Formula  Space group  System  Method  CBM depth below vacuum [eV]
ordered Sr0.75Ca0.25O  Cmmm  (221)-oriented surface, terminated by Sr2O2 over SrCaO2, from the bulk band edges  r²SCAN  0.14
Sr2MgGe2O7 melilite  -  (101)-oriented surface, terminated by O (out of GeO) over Sr, O, O, Ge (out of GeO) and O, from the bulk band edges  r²SCAN  2.14
MnTe2S6  C2/m  (100)-oriented surface, terminated by S over Te, from the bulk band edges  r2SCAN+rVV10  5.60
Ba3SnP3  P21/c  (100)-oriented surface, terminated by Ba over SnP, from the bulk band edges  r2SCAN+rVV10  2.08
SrZnSbF  P4/nmm  (102)-oriented surface, terminated by ZnF over Sb, from the bulk band edges  HSE  3.18
ZrSiO4  I41/amd  (101) surface, ending in Zr over 2 O, from the bulk band edges  r²SCAN  1.03
Ca2NbN3  C2/c  (110)-oriented surface, terminated by Ca over N and Ca, from the bulk band edges  HSE  0.48
Gd5Y11O24  P1  (01-1) surface, ending in Y3O3 over GdO3, from the bulk band edges  r²SCAN  0.61
MnTiO4  P21/c  (010)-oriented surface, terminated by 2 O over MnTi, from the bulk band edges  HSE  6.19
BeGeSb2  I-42d  (101)-oriented surface, terminated by half a plane of Sb over Be, from the bulk band edges  HSE  3.91
stannite-type CuZn2InS4  -  (110)-oriented surface, terminated by CuInS2 over S, from the bulk band edges  HSE  3.92
Ag2InBS4  I-4  (102)-oriented surface, terminated by S over Ag2InBS2, from the bulk band edges  HSE  4.19